{"formula": "scandium gallium oxide Sc3GaO6", "sg": "R-3, rhombohedral", "case": "temp. 600 K", "xc": "r2SCAN meta-GGA", "frequency below which heat is carried in 100 nm grains (50%) [cm-1]": 101, "frequency below which heat is carried in 100 nm grains (90%) [cm-1]": 270}